Computed values

formula & space group & functional & maximum spin polarization of the current over all directions [%] & maximum altermagnetic spin splitting [eV] & mean altermagnetic band splitting [eV] & E(lowest non-altermagnetic order) − E(lowest altermagnetic order) [meV per magnetic atom] \\
\hline
MnBO$_{3}$ & C2/c, No. 15 & r²SCAN+U & 0.0 & 0.00 & 0.000 & -20.4 \\
Ni$_{3}$(BO$_{3}$)$_{2}$ (nickel orthoborate) & Pnnm, No. 58 & r2SCAN & 0.0 & 0.00 & 0.000 & -4.5 \\